Simulation summary

## pristine am-InGaZnO4 surface, surface In atom (bonded to 3 O, and to C of the adsorbate; 0.6 Å below the adsorbate-free surface's top heavy atom) beside reacted AlMe3 (split into C2H6Al (on O and Zn) and CH3 (on In)), adsorbed at a surface density of 0.86 × 10¹⁴ per cm²
PBEsol ΔSCF on r²SCAN+rVV10 geometries results
remark: its lab check passed, but had no case like this; one small patch, and a learned potential made the glass; its calibration, in a metal, may not carry over; other products may be lower
In 3d5/2 XPS peak position on a binding-energy scale zeroed at the adsorbate-free surface's vacuum level and calibrated with one measured line: 449.99 eV